Calculated properties

Formula	Symmetry	Theory	Formation energy [eV/atom]
CoPtCuAl₅	P4mm	DFT (PBEsol)	-0.44
CsK₃Sc₄Te₈	Imm2	DFT (PBEsol)	-1.24